Computed values

MgTh2N3I [P-3m1]
functional: HSE06
computed least direct gap: 2.80 eV

Zn₂(OH)₄·5H₂O [C2]
functional: r2SCAN+rVV10
volume: 7.9 Å³/atom